Calculated properties

At the PBEsol on HSE06 geometries level, an In_{Ga}-Fe_{Ga} pair in wurtzite gallium nitride (space group P6_3mc, no. 186) (charge +1, spin 2, about Cs symmetry, nucleus: Ga with 4 N at 1.93 to 1.96 Å, 3.24 Å from the atom with the most spin, mean of 2 alike) (remark: the isotropic part lacks core polarization) shows a gallium-69 contact hyperfine constant of 11.7 MHz and an anisotropic part (A∥ − a_iso)/2 of the ⁶⁹Ga hyperfine interaction of 2.35 MHz.